DFT results

wurtzite GaN with Yb on 8.33% of the cation sites, stress-free, one quasi-random Ga44Yb4N48 cell, lowest unconstrained path found for polarization reversal in 48 formula units / r2SCAN+rVV10 (remark: not checked against measurements) / polarization switching barrier 104.2 meV per formula unit